Computed values

Within r2SCAN+rVV10, CsRbSnTeS2 (C2/m, no. 12) (for T = 300 K) is found to have a frequency below which heat is carried (50%) of 23 cm-1 and a frequency below which heat is carried (90%) of 71 cm-1.
Within r2SCAN, ZnSiP (C2/m, no. 12) (for T = 300 K) is found to have a frequency below which heat is carried (50%) of 111 cm-1 and a frequency below which heat is carried (90%) of 213 cm-1.
β-NaAlO2 (for T = 300 K) was studied in r2SCAN, where its frequency below which heat is carried (50%) equals 72 cm-1 and its frequency below which heat is carried (90%) equals 204 cm-1.
Within r2SCAN, KNaTiO3 (C2/c, no. 15) (for T = 600 K) is found to have a frequency below which heat is carried (50%) of 79 cm-1 and a frequency below which heat is carried (90%) of 503 cm-1.
Within r2SCAN, ZnBeO2 (I-42d, no. 122) (for T = 600 K) is found to have a frequency below which heat is carried (50%) of 78 cm-1 and a frequency below which heat is carried (90%) of 378 cm-1.
Within r2SCAN+rVV10, CsHoCoSe3 (Cmcm, no. 63) (for T = 600 K) is found to have a frequency below which heat is carried (50%) of 40 cm-1 and a frequency below which heat is carried (90%) of 102 cm-1.
Li3Sc(BO3)2 (P2_1/c, no. 14) (for T = 600 K) was studied in r2SCAN, where its frequency below which heat is carried (50%) equals 82 cm-1 and its frequency below which heat is carried (90%) equals 207 cm-1.
Zr3Ni3Sb4 (I-43d, no. 220) (for T = 600 K) was studied in r2SCAN, where its frequency below which heat is carried (50%) equals 56 cm-1 and its frequency below which heat is carried (90%) equals 126 cm-1.